Formula & Space group & System & Method & Film n at 388 nm & Thin-film extinction coefficient (k) at λ = 388 nm \\
\hline
NiP$_4$Si$_5$ & #82 & gap: HSE06, wavelength: 388, period: 106, width: 32, height: 159 & r2SCAN with the gap of HSE06, with independent particles & 3.87 & 2.45 \\